DFT results

CCSD(T)//ωB97X-D3(BJ) gives the gas-phase dissociative ionization e⁻ + GaMe2(GeH3) → GaMe2⁺ + GeH3 + 2 e⁻ (remark: not checked against measurements) a thermochemical threshold Eth(0 K) of 8.89 eV.
LDA gives a 4-layer stack of H-MoTe2 in AbA BcB AbA BcB stacking (sites lettered from the bottom, anions in capitals) (remark: not checked against measurements) a difference in mean electrostatic potential at the atomic sites (layer 2 minus layer 1, counted from the bottom) of -48.7 mV, a difference in mean electrostatic potential at the atomic sites (layer 3 minus layer 2, counted from the bottom) of 58.7 mV and a difference in mean electrostatic potential at the atomic sites (layer 4 minus layer 3, counted from the bottom) of -75.4 mV.
HSE06 on r²SCAN geometries predicts that an O atom (bonded to 2 In and 1 Ga at 1.80 to 2.12 Å) in amorphous InGaZnO4 (defect-free, quenched sample 3) (remark: such values missed their lab check; a learned potential made the glass) has a ¹⁷O QCC (C_Q) of 6.49 MHz.
r²SCAN ΔSCF on r²SCAN+rVV10 geometries predicts that a surface O atom (bonded to H and 2 Zn; accepting an H bond from O; 0.2 Å above the adsorbate-free surface's top heavy atom) beside the adsorbed product of the step O-H* + GaEt3 → O-GaEt2* + C2H6 on hydroxylated wurtzite ZnO(0001) surface with 5.6 OH per nm² in bridge sites (coverage 0.92 per nm²) (remark: its lab check passed, but had no case like this; the slab has an unscreened polarization field; the slab's own field lowers the top's lines by roughly 0.2 eV against the substrate's; the product may have lower forms) has an EB(O 1s) (adsorbate-free surface E_vac = 0, calibrated to one experimental line) of 534.45 eV, an O 1s binding energy shift relative to the substrate peak of 1.17 eV and an O 1s CLS in the initial-state approximation, relative to the substrate peak of 0.16 eV.
HSE06 predicts that Zn at an interstitial site in cubic BAs (space group F-43m) (charge +2) has a Zn–B distance to the 4 nearest B neighbors of 2.14 Å, a stretching force constant between zinc and each of its 4 nearest boron atoms of 5.3 eV/Å², a Zn–As distance to the 6 nearest As neighbors of 2.50 Å and a stretching force constant between zinc and each of its 6 nearest arsenic atoms of 5.3 eV/Å².
transition-state theory on optB88-vdW//r²SCAN+rVV10 gives the reaction HfCl4 → HfCl3* + Cl* at a full inhibitor layer of aniline (bound by aniline → C6H6N* + H*; 4.5 per nm²) on bare C54 TiSi2(001) surface (1.57 nm² cell, gas at 10 Pa) (remark: not checked against measurements; from a constrained structure, not a true saddle; the inhibitors move aside, over an unknown barrier; the slab has a lower form; the top may be a constrained point on the way into the layer; with estimated vibrations) a common logarithm of the forward reaction rate coefficient (per second, from the adsorbed state) at 250 °C of -13.4.
ωB97M-V/SMD//B3LYP-D4 gives the aq. reaction producing CH3COOH + Ge(OH)(GeH3)3 from CH3C(O)OOH + GeH(GeH3)3 (undissociated molecules at 1 mol/L in pure water, no explicit solvent) (remark: checked against only a few measurements) a reaction free energy at 25 °C of -351.7 kJ mol⁻¹ and an electronic reaction energy of -358.1 kJ mol⁻¹.
ωB97M-V/SMD//B3LYP-D4 gives the fourth intermediate in the aqueous cleavage of the Si-O bond of SiF3-OB(OH)2 (a cluster model of borosilicate glass) by H3PO4 (3 further explicit waters, etchant at 1 mol/L, associative path; at this point: adduct) a Wiberg index of the scissile Si–O bond to the leaving group of 0.27, an IAO partial charge of the central Si of 1.96 e and a charge of the departing O atom in the intrinsic atomic orbital basis of -0.67 e.
binary-encounter-Bethe (BEB) theory on Hartree-Fock orbitals with an ωB97M-V threshold gives gaseous AlCl2(SH) (name: dichloro(sulfanyl)aluminium) (remark: not checked against measurements) a total EI cross section (100 eV) of 11.6 Å², a total EI cross section (200 eV) of 8.80 Å², a total EI cross section (500 eV) of 4.97 Å² and a total EI cross section (1000 eV) of 2.96 Å².
r²SCAN with semicore states gives an O atom (bonded to 2 In, 1 Ga and 1 Zn at 1.91 to 2.30 Å) in amorphous In-Ga-Zn oxide (In:Ga:Zn = 1:1:4) (defect-free, quenched sample 4) (remark: such values missed their lab check; a learned potential made the glass; the sign means little, as η is near 1) a ¹⁷O QCC (C_Q) of 2.70 MHz.
r²SCAN+rVV10 on rescaled PBEsol geometries predicts that the solute Si on the (111) surface of Cu (space group Fm-3m) (unreconstructed, with the B step (close-packed, with a triangular microfacet), on the vicinal (332) surface with terraces 11.7 Å wide, one Si per 7.6 Å of step) (remark: not checked against measurements; sensitive to the k-mesh) has an energy gain on moving from the preferred terrace site to the preferred step site (positive if more stable at the step) of 0.06 eV, a step energy change Δβ per unit length (Si moved from terrace to step) of -8 meV/Å, a log10 enrichment factor of the preferred step site over the preferred terrace site from dilute-limit Boltzmann statistics at 25 °C of 1.0, a log10 enrichment factor of the preferred step site over the preferred terrace site from dilute-limit Boltzmann statistics at 200 °C of 0.6 and a log10 enrichment factor of the preferred step site over the preferred terrace site from dilute-limit Boltzmann statistics at 400 °C of 0.5.
r²SCAN-D4//ωB97X-D3(BJ) predicts that electron-impact dissociative attachment of CF3OCHF2 gas forming CF3OCF2 and H⁻ (parent molecule: difluoromethyl trifluoromethyl ether) (remark: not checked against measurements) has a thermochemical threshold Eth(0 K) of 3.52 eV.
LC-ωPBE-D3(BJ)/SMD//B3LYP-D4 predicts that the aqueous cleavage of the Si-H bond of Si(OSiH3)3-H (a cluster model of silicon's native oxide) by OH⁻ with N(CH3)4⁺ (3 further explicit waters, etchant at 1 mol/L, its parts already together, associative path) (remark: this method missed its lab check) has a Gibbs energy of activation at 25 °C taken as the largest increase from the reactants or any preceding minimum of 49.1 kJ mol⁻¹ and a log10 of the Eyring rate constant per bond (s⁻¹) at 25 °C and 1 M preassociated etchant of 4.2.
transition-state theory on r²SCAN+rVV10 predicts that the reaction PhNMe2 → C8H10N* + H* (by C-H scission, on the surface's metal atoms; PhNMe2 = N,N-dimethylaniline) on clean TiN(100) (1.16 nm² cell, gas at 10 Pa) (remark: this method missed its lab check on sticking probabilities) has an activation energy for reaction out of the adsorbed state from the Arrhenius equation at 250 °C of 1.46 eV, a log10 of the prefactor of the reaction from the adsorbed state in s⁻¹ at 250 °C of 12.6, a common logarithm of the forward reaction rate coefficient (per second, from the adsorbed state) at 250 °C of -1.5, a log10 of the reverse rate constant in s⁻¹ at 250 °C of 6.2 and a base-10 logarithm of the reactive sticking coefficient, 250 °C of -7.2.
GGA-PBEsol gives tetragonal P42/nmc ZrO2 with Ge substituting 6.25% of the cations (clamped to the polar phase's (001) plane at +2% biaxial strain, in its own lowest orientation, one quasi-random Zr30Ge2O64 cell) (remark: the same calculation in r2SCAN+rVV10 missed its lab check; the tetragonal cell is distorted, and is tetragonal only on average) an energy difference from the polar Pca2_1 film, E − E_film(Pca2_1) of -17.2 meV per formula unit.
ωB97M-V/SMD//B3LYP-D4 predicts that the first transition state in the aqueous cleavage of the Ga-O bond of Ga(OH)2(H2O)-OZn(OH)(H2O)2 (a cluster model of an oxide of In, Ga, Zn or Sn, such as IGZO or ITO) by H3PO4 (3 further explicit waters, etchant at 1 mol/L, a path on which the metal first binds the new group; at this point: Ga-O forms) has a Wiberg index of the scissile Ga–O bond to the leaving group of 0.56, an IAO partial charge of the central Ga of 1.33 e, a charge of the departing O atom in the intrinsic atomic orbital basis of -0.96 e and a Wiberg bond order (WBO) of the forming gallium–oxygen bond of 0.18.